DFT results

With r2SCAN, we obtain for FeTi<sub>2</sub>Si<sub>2</sub> (space group No. 127) (+1.5% (100) biaxial strain, out-of-plane dimension fixed) a net magnetic moment μ of 0.4 Bohr magnetons per atom. Calculations on BeCuGaSe<sub>3</sub> (space group No. 9) ((001)-plane biaxial strain: -1%) with PBE0 yield a computed energy band gap of 2.9 eV.